First-principles data

Task: estimate the TASK result for monoclinic SnTiO3 in P2_1/m (biaxially strained by -1.2% in the (010) plane).
Answer: calculated lowest direct band-gap energy E_dir 2.765 eV

Q: What does HSE06 give for GaAl3AsSb3 in R3m (+3% uniaxial strain along [1-100], other dimensions held)?
A: The calculated lowest direct band-gap energy E_dir is 0.634 eV.

Q: What does GW (G0W0 from PBEsol) give for tetragonal ordered GaSb0.5P0.5 in I-42d?
A: The calculated lowest direct band-gap energy E_dir is 1.529 eV.

Q: What does HSE06 give for tetragonal Sc3GaAlN5 in I4mm?
A: The calculated lowest direct band-gap energy E_dir is 1.416 eV.